DFT results

[GFN1-xTB (tight binding)] orthorhombic ordered W₀.₇₅Mo₀.₂₅S₂ (#25), (010) in-plane biaxial strain of -1%: hole mass (harmonic mean over directions) = 0.782 m_e, energy relative to the unstrained cell = 2.447 meV/atom, mean in-plane stress, positive in tension = -2.334 GPa
[GW (G0W0@PBE)] hexagonal ordered InGa₀.₅Al₀.₅O₃ (#187), (0001) in-plane biaxial strain of -0.75%: computed band gap = 3.59 eV
[PET-OMat-S (machine-learned potential)] tetragonal Al₂CuCo₂Rh (#115): lowest optical phonon at the zone centre (negative if imaginary) = -115.0 cm⁻¹
[DFT-PBE] VNCl (Cmmm), at 2 GPa: volume = 13.6 Å³/atom